Calculated properties

triclinic CuAgN2C2O2 in P-1, #2, P-1 order with 0% unlike pairs by LDA (remark: doubtful: it includes the strain energy of another functional's geometry) -> E_f 0.19 eV per atom
monoclinic Ca2ScRuO6 in C2/m, #12 by PBEsol -> magnetization M 0.29 μ_B/atom
orthorhombic BaPd2Cd in Pmmn, #59, on the lattice of BaPd2Ga by r2SCAN -> N(E) within ~0.2 eV of E_F 0.370 states/eV per atom
alpha-NiS in P63/mmc, -0.75% biaxial strain in the (0001) plane by r2SCAN (remark: doubtful) -> Fermi-surface average of v_F 3.485 10⁵ m/s
HfFeAl5 in P4/mmm, -3.6% biaxial strain in the (110) plane by r2SCAN -> ⟨σ_∥⟩ (tension positive) -9.870 GPa
orthorhombic La2OsIrSi4 in Amm2, #38 by vdW-DF-C09 -> N(E) within ~0.2 eV of E_F 0.446 states/eV per atom
hexagonal Cu7Au in P-6m2, #187 by OFR2 -> N(E) within ~0.2 eV of E_F 0.345 states/eV per atom
rhombohedral PdPbI6 in R-3m, #166 by rev-vdW-DF2 -> volume 40.8 Å3/atom
triclinic Al3AuO6 in P-1, #2 by HSE06 -> distance from Au to its farthest first-shell neighbor 1.980 Å
tetragonal Pd2AuMg in P42/mmc, #131, +1.5% uniaxial strain along [110], other dimensions held by r2SCAN -> average nearest-neighbor distance 2.726 Å, minimum distance from Pd to its nearest neighbors 2.689 Å, distance from Pd to its farthest first-shell neighbor 3.363 Å
In2ZrCl6 in P-31m, at 4.5 GPa by r2SCAN+rVV10 -> (V − V_0)/V_0 -18.34 %
hexagonal GaAlSe2 in P-6m2, #187, -3% biaxial strain in the (0001) plane by HSE06+D3 -> photon energy at which the absorption coefficient reaches 10 μm⁻¹ 3.575 eV, optical reflectivity at a wavelength of 589 nm 20.65 %, optical constant n at 589 nm 2.666, optical constant k at λ = 589 nm 0.000, optical constant n at 193 nm 2.569, optical constant k at λ = 193 nm 2.178
MnPtNi2N in P4/mmm, spins 120° spiral by LDA -> magnetization M 0.00 μ_B/atom
monoclinic In2ScB2N5 in Cm, #8, on the lattice of In2AlB2N5 by PBEsol -> CBM effective mass 0.39 m_0
tetragonal Ba6Bi3O2 in I4/mmm, #139 by PBEsol -> elastic stiffness c33 57.23 GPa, elastic stiffness c44 11.17 GPa, VRH Poisson's ratio 0.318, v_L (polycrystal) 2.857 km/s, S-wave velocity of the polycrystalline material 1.475 km/s, elastic-constant Debye temperature T_D 149.7 K
tetragonal Ca2TaPt4Si3 in P-4m2, #115 by PET-OMat-S (machine-learned potential) -> elastic stiffness c44 51.92 GPa, VRH Poisson's ratio 0.389, v_L (polycrystal) 4.118 km/s, S-wave velocity of the polycrystalline material 1.754 km/s, elastic-constant Debye temperature T_D 224.0 K